First-principles data

When unstrained CdSe (zincblende, F-43m) is measured, the zone-centre TO phonon is 169 cm⁻¹ (300 K). Within bond-order (force field), zinc-blende CdSe (F-43m) (+1.5% uniaxial strain along [001]) (remark: without LO-TO splitting) is found to have a highest phonon wavenumber at q = 0 (without LO–TO splitting) of 227 cm^-1. CoNi<sub>3</sub>Ge<sub>4</sub> (R3, No. 146) was studied in AM05 (remark: doubtful: it includes the strain energy of another functional's geometry), where its E<sub>form</sub> equals -0.28 eV atom⁻¹. Within GGA-PBEsol, FeNiO<sub>2</sub> (C2/m, No. 12) is found to have a lattice constant a of 5.349 Å, a length of lattice vector b of 2.841 Å, a unit-cell edge length c of 4.990 Å, a volumetric mass density of 6.704 g/cc, an avg. NN distance r<sub>NN</sub> of 2.060 Å and a conventional-cell β of 106.8 deg. Mn<sub>4</sub>Ag<sub>3</sub>O<sub>8</sub> (Pmmn, No. 59) was studied in PBE+U, where its E<sub>form</sub> equals -1.48 eV atom⁻¹.